Computed values

Calculations on ordered MoS1.5Te0.5 in #44 with optB88-vdW (remark: doubtful: it includes the strain energy of another functional's geometry) yield an enthalpy of formation of -0.80 eV/atom. With PBEsol, we obtain for Al7Ni in #139 (+2.4% biaxial strain in the (001) plane) (remark: without LO-TO splitting) a highest-frequency Γ mode without LO–TO splitting of 352 cm^-1. With rSCAN, we obtain for Zr2NbO6 in #164 an enthalpy of formation of -3.36 eV/atom. Calculations on orthorhombic FeSe in Cmme (-1.5% biaxial strain in the (001) plane) with r²SCAN+rVV10 yield a D(E) averaged from about 0.4 eV below to about 0.4 eV above E_F of 0.370 states/eV per atom and a largest local spin magnetic moment μ_spin of 2.828 μB. With PET-OMat-S (machine-learned potential), we obtain for Sn2Cu3Sb2 in #8 a bulk modulus K of 68 GPa. Calculations on Sc4GeO8 in #12 with PBE yield a volume of 12.3 A^3/atom. Calculations on Pb2SnSeTe2 in #164 (+2.4% uniaxial strain along [11-20]) with SevenNet-0 (machine-learned potential) yield an elastic strain energy of 2.403 meV/atom and a uniaxial stress (+ tensile, − compressive) of 0.951 GPa. Calculations on AlGaPSb in #160 (-2.25% biaxial strain in the (0001) plane) with PBEsol yield a (0001) out-of-plane strain of 1.154 %. With SevenNet-l3i5 (machine-learned potential), we obtain for ordered In0.5Ga0.5N in #156 (+2% biaxial strain in the (0001) plane) a volume of 14.3 A^3/atom. Calculations on IrMo in #166 with WC (remark: doubtful: it includes the strain energy of another functional's geometry) yield an energy relative to the P-3m1 phase of -225.9 meV/atom. Calculations on HfWS2Te2 in #156 (on the lattice of WMoS2Te2) with rVV10 yield a mean nearest-neighbour (NN) spacing of 2.604 angstrom and a mean Hf-site bond distance (CN = 6) of 2.725 angstrom. With HSE06, we obtain for Au2BiScO4 in P-3m1 (+0.75% biaxial strain in the (0001) plane) a calculated smallest direct gap of 2.999 eV.